α-cristobalite SiO2(101) slab with single (Q3) silanols at a coverage of 4.9 nm⁻², Cl atom (in CH3Cl2HfO; bonded to Hf; Cl-Hf 2.34 Å) of the adsorbed product of the step O-HfCl3* + MeOH → O-HfCl2(OMe)* + HCl (earlier: HfCl4 binds at O-H and loses Cl as HCl), at a coverage of 0.61/nm² / PBEsol ΔSCF on r2SCAN+rVV10 geometries (remark: its lab check passed, but had no case like this; the product may have lower forms) / core-level Cl 2p3/2 binding energy (from the vacuum level of the adsorbate-free surface, calibrated to one measured line) 204.44 eV